First-principles data

free-standing (112) slab of tetragonal (P42/nmc) ZrO₂ with 8 cation layers, orientation given for a 3.6 × 3.6 × 5.2 Å bulk cell, each surface carrying 3 adsorbed H₂O per 37 Å² by r²SCAN+rVV10 (remark: not checked against measurements; it may have no barrier to the lower form; some molecules are loosely bound and turn easily; sensitive to the arrangement of H; only metastable) -> absolute vacuum-level difference between the two surfaces 0.00 eV, ΔIP vs. bare film (bulk VBM reference, mean of both surfaces) 0.98 eV
a free-standing (110) film of 6 cation layers cut from tetragonal (P42/nmc) HfO2, indexed on a 3.6 × 3.6 × 5.2 Å cell, with 3 H2O taken up on each face per 26 Å² cell by HSE06 on r²SCAN+rVV10 geometries (remark: not checked against measurements; some molecules are loosely bound and turn easily; sensitive to the arrangement of H) -> absolute vacuum-level difference between the two surfaces 0.01 eV